Calculated properties

Compound; Symmetry; System; Method; Result
cryolite-type NiNa3F6; -; chlorine incorporated on the fluorine sublattice (site 2 of 3), 1 in 24; DFT-HSE06; "calculated widest gap near the Fermi level 2.913 eV; calculated gap between filled and empty levels 2.913 eV; net spin moment of the cell 4 μB; largest spin moment on one atom 0.885 μB"
Al2AgTi; P4mm; -; HISS; density of states within about 0.4 eV of the Fermi level 0.398 states/eV per atom